When VRh3 (Pm-3m) is calculated with PBEsol + Boltzmann transport with electron-phonon scattering (remark: the same calculation in r2SCAN missed its lab check), the resistivity due to electron-phonon scattering at 295 K is 10.2 μΩ·cm and the carrier mean free path of the electrons at 295 K, as the ρλ product over the electron-phonon resistivity is 8.86 nm.
When the silicon nitride wet-etch step in which aqueous F⁻ with NH4⁺ breaks the Si-N bond of the model cluster SiF3-NHSiH3 (3 additional explicit water molecules, 1 M preassociated etchant, associative pathway) is calculated with ωB97M-V/SMD//B3LYP-D4 (remark: this method missed its lab check; in ωB97M-V/SMD it lies below a neighboring minimum, so is no barrier from that side), the G(TS2) − ΣG(isolated reactants) for the Si–O bond-forming step at 25 °C is 1.4 kJ/mol and the Gibbs free energy change at 25 °C from the separated reactants to transition state 4 (in which 2 H transfers occur) is -30.5 kJ/mol.
We ran RPBE//rev-vdW-DF2 on CHCHCCH(ads) → CHCCHC(ads) + H(ads) on the Ir(211) surface and found that its reaction barrier measured from the adsorbed reactant is 0.64 eV.
When NbI2⁺ formation from gas-phase NbI3 (e⁻ + NbI3 → NbI2⁺ + I + 2e⁻) is calculated with ωB97M-V//ωB97X-D3(BJ) (remark: not checked against measurements; includes a large, rough spin-orbit shift), the 0 K thermochemical limit for the reaction is 10.56 eV.
We ran RPBE on rescaled rev-vdW-DF2 geometries on one germanium atom incorporated on the ruthenium sublattice of RuAl at 2.1 Å below the Al/Ru-terminated (110) face (remark: the same calculation in rev-vdW-DF2 missed its lab check on pure metals) and found that its substitutional energy of Ge at the Ru site (μ_Ge and μ_Ru from the pure solids) is 0.58 eV and its segregation energy E_seg with respect to the same type of site at a depth of 4.2 Å (negative if this site is favoured) is -0.46 eV.
We ran HSE on self-trapped holes (a peroxide at charge +2) in amorphous In-Ga-Zn oxide (In:Ga:Zn = 1:1:4) (on atoms within a few Å of an O site at the top of the valence band, originally bonded to Zn at 1.86 Å, Zn at 1.89 Å, In at 1.97 Å) (remark: a learned potential made the glass; not checked against measurements, and a related check on crystals missed; one site in one model) and found that its (2+/0) defect level below the bottom of the conduction band is 2.03 eV and its (2+/0) defect level above the top of the valence band is 0.35 eV.
We ran r²SCAN+rVV10 on the etch step *AlI + *I → AlI2(g) (the Al is an adatom, and takes I from the terrace) on Al(111) with 3.6 I per nm² on its terrace (1.10 nm² cell) (remark: another form of the site takes a further ligand with no barrier; other bonds change too; the open-shell product is less sure) and found that its zero-point vibrational energy correction to the reaction energy, final state the separated products is -0.02 eV.
We ran r²SCAN molecular dynamics on the O recoil in magnesium oxide (MgO) (#225) (struck atom bonded to 6 Mg, 35.7 eV transferred, single event, 184 atoms per cell, 0 K, initial momentum along [-0.38 0.53 1], 33° off the direction to a bonded atom, Mg lying 1.8 Å downrange at a lateral offset of 1.1 Å) and found that its primary knock-on atom (PKA) kinetic energy E_k at a simulation time of 2.71 fs is 33.43 eV, its primary knock-on atom (PKA) kinetic energy E_k at a simulation time of 3.8 fs is 30.82 eV, its primary knock-on atom (PKA) kinetic energy E_k at a simulation time of 5.49 fs is 25.00 eV, its primary knock-on atom (PKA) kinetic energy E_k at a simulation time of 8.62 fs is 18.24 eV, its primary knock-on atom (PKA) kinetic energy E_k at a simulation time of 12.32 fs is 15.64 eV and its primary knock-on atom (PKA) kinetic energy E_k at a simulation time of 19.3 fs is 4.76 eV.